Formula & Symmetry & System & Functional & Remark & Result \\
\hline
orthorhombic MgLa2O4 & Cmce & using the MgIn2O4 cell parameters & HSE06 & - & mean distance to the nearest neighbour 2.030 Å; mean distance from the La site to its 4 nearest neighbours 2.372 Å \\
tetragonal CsRbIrCl4Br2 & I-4m2 & under biaxial strain of +2.4% in the (001) plane & AM05 & doubtful: the average over energy may be far from the value at the Fermi level itself, and can even change the other way & density of states within about 0.2 eV of the Fermi level 0.851 states/eV per atom \\
tetragonal NbMoPt6 & P4/mmm & - & PET-OMat-S (machine-learned potential) & - & volume 15.8 Å³ per atom \\
cubic Ti3Sn & Pm-3m & - & LDA & - & bulk modulus 131 GPa \\
cubic LiZrPtGa & F-43m & - & LDA & - & calculated smallest direct gap 1.781 eV \\
tetragonal ordered Sn0.125Ge0.125Si0.75 & I-4 & +2.4% biaxial strain parallel to (100), zero out-of-plane strain & HSE06 & - & mean distance to the nearest neighbour 2.426 Å; shortest distance from Sn to its first shell of neighbours 2.596 Å; longest distance from Sn to its first shell of neighbours 2.597 Å \\
tetragonal In3Ga2N4As & I-4m2 & - & PET-OMat-S (machine-learned potential) & - & bulk modulus 106 GPa \\
monoclinic Na4In4Po3Te & Cm & - & PET-MAD-S 1.6 (machine-learned potential) & - & lowest optical phonon at the zone centre (negative if imaginary) 29.71 cm⁻¹ \\
tetragonal Al3B2Sb5 & I-4m2 & - & PET-MAD-S 1.6+D3(BJ) (machine-learned potential) & - & volume 24.2 Å³ per atom \\
orthorhombic ordered Ge0.5Si0.5O2 & Cmmm & - & PBEsol & - & elastic Debye temperature 903.2 K \\
rhombohedral TlInB2O6 & R-3 & under biaxial strain of -2% in the (11-20) plane & PBEsol & - & volume 10.7 Å³ per atom \\
tetragonal Pb3HgTe4 & P4/mmm & at a pressure of 8 GPa & vdW-DF-cx & doubtful: the average over energy may be far from the value at the Fermi level itself, and can even change the other way & density of states within about 0.2 eV of the Fermi level 0.244 states/eV per atom \\
Ga5Al3P8 & Amm2 & -1% uniaxial strain along [001] & HSE06 & - & calculated band gap 2.20 eV \\
cubic SrMgZrVO6 & F-43m & - & PET-OMat-S (machine-learned potential) & - & lowest optical phonon at the zone centre (negative if imaginary) -245.8 cm⁻¹ \\
tetragonal Ti2W2N3 & I4/mmm & - & PET-OMat-S (machine-learned potential) & without LO-TO splitting & top optical phonon 714 cm⁻¹ \\
NaAuI6 & P-1 & - & r²SCAN+SOC & - & calculated smallest direct gap 0.984 eV \\